First-principles data

* TaMoTiSe6 in P3m1, #156: rVV10 heat of formation -0.71 eV per atom
* PbVO2 in R-3m, #166: SevenNet-l3i5 (machine-learned potential) elastic stiffness constant C44 18.41 GPa, Poisson's ratio (Voigt–Reuss–Hill average) 0.424
* La2Pd2PAsO2 in P4mm: SevenNet-0 (machine-learned potential) (remark: doubtful: it relaxed to a cell whose proportions differ from the given one's by over 8%; without LO-TO splitting) highest phonon wavenumber at q = 0 (without LO–TO splitting) 444 cm^-1
* Tl2Ga3P3S3 in Pm: PET-OMAD-S+D3(BJ) (machine-learned potential) minimum optical phonon frequency ω_min at the Γ point (imaginary modes negative) 27.62 cm^-1